Calculated properties

Formula & Space group & Theory & Remark & ΔH_mix relative to AgCu₂Al₄ (I4mm) and AgCu₂In₄ (I4mm) [meV/atom] \\
\hline
AgCu2AlIn3 & Amm2 & PET-OMat-S (machine-learned potential) & doubtful: the cell and its end members may not have kept one structure & 47.03 \\